Compound  Case  Functional  Remark  E_rxn (non-interacting products minus non-interacting reactants) [eV]  Reaction energy ΔE_r (free reactants to adsorbed products, desorption excluded) [eV]  Desorption energy of the gas-phase product [eV]
Si(111), with one H on each top Si atom  etch step (*Si)GeH(OH)2 + H(g) → *Si• + GeH2(OH)2(g) (H• breaking the last Ge-Si back bond, from the Ge side), 1.15 nm² cell  HSE06-D3(BJ)//r²SCAN+rVV10  not checked against measurements  -0.60  -0.91  0.31